We ran PBEsol on InAl7N8 [P4/mmm] and found that its calculated band gap is 2.2 eV.

When MgCd2ZnTe4 [Pm] (at 3 GPa) is calculated with RPBE, the calculated band gap is 1.4 eV.

When orthorhombic ordered Cs$_{0.75}$Li$_{0.25}$Ge [Pnma] is calculated with optB86b-vdW, the calculated band gap is 1.1 eV.

When tetragonal Pb$_{2}$CeWS$_{6}$ [P4/mmm] is calculated with PBEsol, the calculated band gap is 0.0 eV.

When AuGaSSe [R3m] (on the lattice of AuInSSe) is calculated with PBE+D3(BJ), the calculated band gap is 0.0 eV.

When tetragonal HgPbSe$_{2}$ [P4mm] (2 GPa) is calculated with rVV10, the calculated band gap is 0.0 eV.

When hexagonal TiNbAlC [P$\bar{6}$m2] ((0001) plane strained biaxially by +1%) is calculated with PW91, the calculated band gap is 0.0 eV.

We ran HSE06@PBE on orthorhombic ZnSnP$_{2}$ (zinc tin phosphide) [Fdd2] (chemically ordered, I$\bar{4}$2d) and found that its calculated band gap is 1.8 eV. When ZnSnP2 (I-42d) is measured, the band gap is 1.62 eV.

We ran LDA on CoBi2GeO6 [R3] (-0.75% biaxial strain in the (0001) plane) and found that its calculated band gap is 0.0 eV.

When PtPdSi2 [Pmn21] is calculated with LDA (VWN), the calculated band gap is 0.0 eV.

When LiAuF6 [R-3] (-1.6% biaxial strain in the (0001) plane) is calculated with PBEsol, the calculated band gap is 2.2 eV.

We ran B3PW91 on Al2AsSb [P3m1] (-3% biaxial strain in the (0001) plane) and found that its calculated band gap is 1.5 eV.

When rhombohedral ordered Mg$_{0.5}$Zn$_{0.5}$O [R3m] is calculated with HSE06@PBE, the calculated band gap is 3.3 eV. In experiments on Mg0.5Zn0.5O (alloy), the band gap is 4.5 eV (film).

We ran HSE06@PBE on monoclinic ordered Cs$_{0.5}$Rb$_{0.5}$Cl$_{4}$ [Pc] ((100) plane strained biaxially by -0.75%) and found that its calculated band gap is 3.8 eV.

We ran HSE06@PBE on tetragonal BaPbO$_{2}$ [P4/mmm] and found that its calculated band gap is 1.4 eV.

We ran PBE0@PBE on thortveitite-type magnesium pyroarsenate (under biaxial strain of +2% in the (001) plane, other dimensions fixed) and found that its calculated band gap is 5.5 eV.